First-principles data

According to r2SCAN, the Cl(O)-Cl(O) associate in cuprite Cu₂O (charge -2, atom: Cl with 4 Cu at 2.17 to 2.54 Å and 1 O at 2.77 Å, part of the defect) has a QTAIM atomic charge of Cl in the ground state of -0.61 e.
At the DD-r²SCAN level, As on Ge's site in rutile GeO2 in P42/mnm (net spin 1 μB at charge 0 and 0 μB at charge -1) (remark: one charge is never the lowest (negative U)) shows a trap level Et − Ev (0/-) of 4.07 eV and a trap depth Ec − Et (0/-) of 0.93 eV.
According to PBEsol on HSE06 geometries, the Ge(Ga)-Mn(Ga) associate in wurtzite GaN in No. 186 (charge 0, spin 5/2, about C1 symmetry, nucleus: Mn with 4 N at 2.06 to 2.11 Å, part of the defect and with the most spin) has a site spin magnetisation (Voronoi-cell integration) of 4.349 electrons.
At the RPBE on rescaled r²SCAN geometries level, interstitial Cl in TiSi2 in Cmcm (under 1 bar of Cl2, if no compound forms) (remark: not checked against measurements) shows a log10 of the equilibrium concentration of dissolved Cl in atoms per host atom at 100 °C of -85.8, a log10 of the equilibrium concentration of dissolved Cl in atoms per host atom at 400 °C of -49.9 and a log10 of the equilibrium concentration of dissolved Cl in atoms per host atom at 800 °C of -33.2.
According to PBEsol ΔSCF on r²SCAN+rVV10 geometries, an F atom (bonded to S; F-S 1.69 Å; one of 2 alike) of intact adsorbed SF4 on pristine Cu(111) (adsorption density 1.14 nm⁻²) (remark: its lab check passed, but had no case like this) has a F 1s BE (vs. EF, one-point calibration to experiment) of 684.94 eV.
According to r²SCAN on r²SCAN+rVV10 geometries, a Sb atom (in C4H9O2Sb; bonded to 2 O, and to O of the surface) of the adsorbed product of the step O-Sb(OEt)2* + H → O-Sb(OEt)(OCHMe)* + H2 (earlier: Sb(OEt)3 binds at O-H and loses OEt as EtOH) on SiO₂(101) (α-cristobalite, single SiOH: 4.9 nm⁻²) (adsorption density 0.61 nm⁻²) (remark: the product may have lower forms; less sure, as electrons probably drifted into a level that the hole pulls down) has a Bader charge of Sb with the core hole (hole charge included) of 2.24 e, a Sb atomic spin moment (core-hole state) of 0.13 Bohr magnetons and a screening electrons gained by the adsorbate with the core hole (Bader count, which overstates charge transfer) of 0.21.
According to r²SCAN+rVV10//rev-vdW-DF2, the reaction Ru(CH2C(CH)CH2)(CO)3* → Ru(CO)3* + CH2C(CH)CH2* on Al/Ru-terminated RuAl(110) (remark: the same calculation in rev-vdW-DF2 missed its lab check; a ligand is bound by another atom than usual; the barrier may be far too high, as the path may not begin at the reactant's lowest pose; the slab's lower magnetic state isn't used) has an activation energy from the adsorbed reactant of 0.75 eV.
According to PBEsol ΔSCF on r²SCAN+rVV10 geometries, a C atom (bonded to 3 H and C; 2.1 Å above the adsorbate-free surface's top heavy atom; one of 2 alike) of intact adsorbed AlEt3 on clean Ge(100)-p(2×2) surface with asymmetric dimers (adsorption density 0.78 nm⁻²) (remark: its lab check passed, but had no case like this; at best metastable, as a reacted form is lower) has a C 1s BE (vs. E_vac of the adsorbate-free surface, one-point calibration to experiment) of 288.90 eV.
According to optB86b-vdW on r²SCAN geometries, the point defect Y(Al) in Mo₃Al in No. 223 (rich limits from the elemental reference phases or the onset of spontaneous vacancy formation, neglecting secondary compound phases) (remark: not checked against measurements) has an Y impurity formation energy in the Mo-rich limit, referenced to bulk Y of 2.59 eV and an Y impurity formation energy in the Al-rich limit, referenced to bulk Y of 3.50 eV.
At the HISS level, the point defect Tc(Al) in sapphire (Al₂O₃) (net magnetization 3 μB (q = +1), 2 μB (q = 0)) shows a ΔQ (+1/0) of 0.94 amu^½ Å and a maximum ionic displacement between the +1 and 0 charge states of 0.08 Å.
According to r2SCAN, an O atom (bonded to 2 In and 1 Ga; 3.09 Å from the defect) at an O vacancy (charge +2; the missing O was bonded to 2 In and 2 Ga; nearest metals Ga at 2.4 Å, In at 2.5 Å, Ga at 2.6 Å, In at 2.9 Å and In at 3.6 Å) in amorphous In-Ga-Zn oxide (In:Ga:Zn = 2:3:1) (remark: not checked against measurements; a learned potential made the glass; without the cell's charged background, about 0.2 eV higher per unit of positive charge; with the core hole its sign may differ) has an initial-state ΔBE(O 1s) vs. the O mean in the defect-free film of -0.31 eV and a change in the atom's initial-state O 1s binding energy on introducing the defect of 0.25 eV.
According to r²SCAN on HSE06 geometries, Ge on Zr's site next to Y on Zr's site in monoclinic ZrO2 in P21/c (charge 0, spin 1/2, about C1 symmetry, nucleus: Zr with 7 O at 2.02 to 2.36 Å, 2.12 Å from the atom with the most spin) (remark: a lower, rearranged state exists) has a quadrupolar coupling constant of ⁹¹Zr of -40.1 MHz and a site spin magnetisation (Voronoi-cell integration) of -0.016 electrons.
According to r²SCAN+rVV10, the reaction O(g) → O(surface) on O/4H-SiC(112̄0) at 22.4 O per nm², starting from the bare surface (lateral cell area of 1.07 nm²) (remark: this method missed its lab check on metals; a lower structure may exist; a rebuilt layer, which a real surface needn't reach) has an average ΔE of reaction over the coverage range from zero to the present coverage of -6.47 eV.
At the r²SCAN+rVV10 level, W(NtBu)2(NMe2)2 adsorbed on a free monolayer of WS2 (associative (non-dissociative) adsorption at 0.72 nm⁻²) (remark: not checked against measurements) shows a ΔE_ads (negative means binding) of -0.84 eV.
According to r2SCAN, one additional Ar atom incorporated in an amorphous Ta₂N matrix (in one cell, at the most stable site, with nearby atoms Ta 2.65, Ta 2.84, N 2.88, N 2.89, Ta 2.93, N 3.02, Ta 3.10, Ta 3.13, Ta 3.23 Å away) (remark: a most stable site has a host atom moved to another place, and a lower one may have been missed; a learned potential made the glass) has an Ar vib. freq. (lowest of 3, fixed host) of 106 cm-1, a rigid-host ν_vib(Ar) for the middle of the three modes of 137 cm-1 and an Ar vibrational frequency (frozen host, highest of three modes) of 192 cm-1.
According to PBEsol on HSE06 geometries, the C(P)-P(In) associate in zinc-blende InP in No. 216 (charge 0, spin 1/2, about Cs symmetry, nucleus: P with 3 In at 2.56 to 2.58 Å and 1 P at 2.60 Å, with the most spin) (remark: the isotropic part lacks core polarization; in a test radical the isotropic part was over 25% off the all-electron value) has a ³¹P Fermi contact hyperfine constant of 594 MHz and a ³¹P anisotropic hyperfine coupling constant b (A∥ = a + 2b) of 49.4 MHz.
At the PBEsol on HSE06 geometries level, Ti on Ga's site next to Zn on Ga's site in β-Ga2O3 in C2/m (charge +1, spin 1/2, on the Ga site with 4 O at a mean 1.84 Å and the Ga site with 6 O at a mean 2.00 Å, about C1 symmetry, nucleus: Ga with 4 O at 1.81 to 1.91 Å, 1.91 Å from the atom with the most spin) shows a nuclear quadrupole coupling constant (NQCC) of gallium-69 of 24.8 MHz and a site spin magnetisation (Voronoi-cell integration) of -0.003 electrons.
According to HSE06, the point defect In(Ti) in anatase TiO₂ in No. 141 (remark: a further charge may be stable; not checked against measurements) has a max. stable charge state q of 2 e and a lowest stable net charge of -1 e.
At the r²SCAN on r²SCAN+rVV10 geometries level, one H2O molecule in GeS₂ with an amorphous structure (bottleneck of one cell, d(center–nearest atom) = 2.58 Å in the unperturbed host, guest–host d_min = 2.44 Å for H···S) (remark: not checked against measurements; a learned potential made the glass; what the saddle joins is unconfirmed; the barrier is only a lower bound for its path; one of the path's saddles is unconfirmed, so the barrier may be too low; a lower path may be missing) shows a permeation barrier (highest point on the lowest-barrier path through the glass, relative to the free gas) of 0.28 eV and an overall diffusion barrier along the optimal minimum-energy path (MEP) through the glass, referenced to the lowest-energy site of 1.54 eV.
At the LAK on r²SCAN geometries level, an H atom (of a hydroxyl; nearest O at 0.973 and 2.11 Å; its O has Zn at 1.98 Å (which has 4 O), In at 2.10 Å (5 O)) at interstitial H (charge +1; as a hydroxyl; nearest metals Zn at 2.4 Å, In at 2.6 Å, In at 2.7 Å, In at 2.8 Å and In at 3.4 Å) in a-InGaZnO (In:Ga:Zn = 3:1:1) (remark: such values missed their lab check, which had only other elements; a learned potential made the glass) shows an electric quadrupole coupling constant C_Q of the ²H nucleus of 0.273 MHz and a ηQ of 0.09.
According to PBE0-D4//rev-vdW-DF2, the sublimation Al2(C6H14NO)2(tBu)4(s) → Al2(C6H14NO)2(tBu)4(g) (C6H14NO has SMILES CC(C)(C)NCC[O-]) (molecular crystal, space group P21/c, 2 formula units per primitive cell, hypothetical packing copied from the Ga analogue) (remark: the same calculation in rev-vdW-DF2 missed its lab check on differences between like compounds) has a magnitude of the static lattice energy (vibrations neglected) of 130.3 kJ mol⁻¹, an estimated sublimation enthalpy ΔH_sub at 298 K (static ΔE_sub − 2RT) of 125.3 kJ mol⁻¹ and a DFT-D4 dispersion term in the electronic sublimation energy of 154.0 kJ mol⁻¹.
According to r²SCAN+rVV10//rev-vdW-DF2, H adatom on Rh(211) precovered with 10.1 H atoms per nm² (simulation cell of 1.78 nm² in the surface plane) (remark: the same calculation in rev-vdW-DF2 missed its lab check on clean surfaces; the slab's lower magnetic state isn't used) has a ΔEf (vs. H₂(g)) of -0.49 eV.
At the r2SCAN level, hydrogen trapped by the molybdenum vacancy in MoSi₂ in No. 139 (hydrogen with 1 Si in its first coordination shell) shows a smallest ħω of the three localized H modes in a rigid host lattice of 62 meV, a H LVM energy (middle of 3 modes, fixed host) of 62 meV and a highest vibrational mode energy ħω of H (host atoms fixed) of 233 meV.
At the r²SCAN+rVV10 level, the Ru(0001)/w-AlN(0001)/Ru(0001) junction in short circuit (8 cation planes thick, hcp Ru strained to fit the film, abrupt single-domain model, with 1 N added for each outermost cation at its top interface, polarized away from the top interface, at the interface that the polarization points toward) (remark: not checked against measurements) shows a d_int (last cation plane of the film to first plane of the electrode) of 2.49 Å, a Δz_buckling (first electrode layer) of 0.05 Å, a Bader charge summed over the near half of the electrode, per interface area of -5.49 e/nm², a mean QTAIM charge of the outermost N atoms in the film of -2.38 e and a greatest out-of-plane protrusion of the film's N atoms past its interfacial cation layer of -0.62 Å.
At the r²SCAN+rVV10 level, SiMe3(NMe2) adsorbed on fluorinated MgO(111), with 13.1 bridging F per nm² (associative (non-dissociative) adsorption at 1.09 nm⁻²) shows a closest nonbonded contact between adsorbate H and surface Mg of 3.31 Å.
At the HSE06 (partly with r²SCAN force constants) + T-matrix and Boltzmann transport level, the point defect W(Ga) in ZnInGaO₄ in No. 160 (ordered host, 1×10²⁰ defects per cm³ in charge state +3, excluding free-carrier scattering) (remark: the same calculation in r2SCAN missed its lab check on dopants that give free carriers; the real, disordered material conducts heat much less well) shows a ⟨τph-def⁻¹⟩ at 1.5 THz (mass difference only) of 1.9 ns⁻¹.
According to LDA, wurtzite GaN with Mg on 16.7% of the cation sites and Ti on 16.7% of the cation sites ((0001) film at +2% biaxial strain, one quasi-random Ga32Mg8Ti8N48 cell) (remark: not checked against measurements) has an ε⊥(0) relative to c at fixed strain of 11.71 and a static dielectric constant along c at fixed strain of 13.86.
At the HSE06-D3(BJ)//r²SCAN+rVV10 level, the reaction GaI2* + F* + SiI4(g) → GaI3* + SiFI3(g) at the added Ga atom (originally bonded to 6 F) on GaF₃(011̄2) surface with one added formula unit of GaF₃ (lateral cell area of 2.01 nm²) (remark: not checked against measurements; a state may be metastable) shows a ligand uptake energy (negative = exothermic) of -0.66 eV.
According to rev-vdW-DF2, atomic Cl adsorbed on Si-terminated PtSi(011) (axes b < a < c) precovered with 5.1 F per nm² (1.58 nm² cell) (remark: the surface itself rearranges; the layer rearranges into a higher form than its reference, and a lower one may exist) has a minimum adsorbate–surface Cl–Si distance of 2.05 Å.
According to LAK on r²SCAN geometries, an O atom (bonded to 3 Ga; 2.80 Å from the defect) at interstitial H (charge -1; as H on metal; nearest metals Ga at 1.5 Å, Ga at 2.7 Å, Ga at 2.9 Å, In at 3.2 Å and Ga at 3.3 Å) in amorphous In-Ga-O with In:Ga = 1:5 (remark: such values missed their lab check; a learned potential made the glass; usually not the lowest form at this charge; includes a lasting rearrangement of the glass) has a ¹⁷O quadrupole coupling C_Q (eQV_zz/h) of 5.67 MHz.
According to ωB97X-D3(BJ), the gas-phase reaction V(N(CH₃)₂)4 + H → V(CH₃NCH₂)(N(CH₃)₂)3 + H₂ (remark: a ground state's spin is unsure) has a reaction entropy change ΔS at 298 K and a pressure of 1 bar of 45.1 J/(mol K) and a ZPE correction to ΔH_rxn of -8.1 kJ mol⁻¹.
At the HSE06-D3(BJ)//r²SCAN+rVV10 level, the reaction H(g) + SiH3* → SiH2* + H2(g) (abstraction by a radical) at a surface C atom on diamond (110) face with all other surface sites capped by H atoms (H bonded to a neighbouring C, A = 1.07 nm² per cell) (remark: r2SCAN+rVV10 missed its lab check on barriers; no saddle was found) shows an effective energy barrier including the desorption step (largest climb from any state to any later state) of 0.07 eV.